Calculated properties

When tetragonal silver copper selenide (AgCuSe) (No. 129) is calculated with r2SCAN+rVV10, the density ρ is 8.05 g/cm3, the ΔE vs. competing phases is 47 meV atom⁻¹, the E_coh is 3.43 eV/atom and the electronic density of states at the Fermi level N(EF) is 0.07 per eV per atom. Experiment gives AgCuSe (P4/nmm) a density of 7.91 g/cm³ (tetragonal).